Simulation summary

compound, system, theory, remark, result
OH-terminated amorphous SiO2 (4.1 OH nm⁻²), "reaction O-H* + HfCl4 → O-HfCl3* + HCl at a full inhibitor layer of (3-aminopropyl)triethoxysilane (bound by APTES + H* → SiC7H18NO2* + C2H6O; 1.4 per nm²), less one molecule per cell,, 1.45 nm² surface unit cell, gas-phase pressure of 10 Pa", transition-state theory on optB88-vdW//r2SCAN+rVV10, not checked against measurements; one patch of a glass that a learned potential made; the slab has a lower form; with estimated vibrations, Arrhenius activation energy referenced to the adsorbed state at 250 °C 0.76 eV; log10(k/s⁻¹) from the adsorbed state at 250 °C 5.8; log10 of the reverse rate constant in s⁻¹ at 250 °C 12.5; log10 of the reaction probability at 250 °C 0.0
OH-terminated amorphous Al2O3 (7.2 OH nm⁻²), "reaction O-H* + MoO2Cl2 → O-MoO2Cl* + HCl at a full inhibitor layer of pivalic acid (bound by tBuCOOH + OH* → C5H9O2* + H2O; 3.6 per nm²), 1.11 nm² surface unit cell, gas-phase pressure of 10 Pa", transition-state theory on rev-vdW-DF2//r2SCAN+rVV10, "not checked against measurements; a higher saddle may lie on the way; from a constrained structure, not a true saddle; one patch of a glass that a learned potential made; the slab has a lower form; the true top may be higher; with estimated vibrations", Arrhenius activation energy referenced to the adsorbed state at 400 °C 2.81 eV; log10(k/s⁻¹) from the adsorbed state at 400 °C -8.7; log10 of the reaction probability at 400 °C -24.1
a-Si3N4 with 4.3 NH2/nm² and 4.3 NH/nm², "reaction N-H* + Ru(EtCp)(dmpd) → N-Ru(dmpd)* + EtCpH (Ru(EtCp)(dmpd) = (2,4-dimethylpentadienyl)(ethylcyclopentadienyl)ruthenium) at a full inhibitor layer of acetic acid (bound by AcOH + NH2* → C2H3O2* + NH3; 4.3 per nm²), less one molecule per cell,, 1.16 nm² surface unit cell, gas-phase pressure of 10 Pa", transition-state theory on r2SCAN+rVV10, not checked against measurements; a spectator ligand has slipped on or left its metal; its edge-sharing tetrahedra may be unusually reactive; one patch of a glass that a learned potential made; the slab has a lower form; with estimated vibrations, Arrhenius activation energy referenced to the adsorbed state at 250 °C 2.96 eV; log10 of the first-order pre-exponential factor for reaction of the adsorbed species in s⁻¹ at 250 °C 12.4; log10(k/s⁻¹) from the adsorbed state at 250 °C -16.1; log10 of the reverse rate constant in s⁻¹ at 250 °C 8.6; log10 of the reaction probability at 250 °C -26.4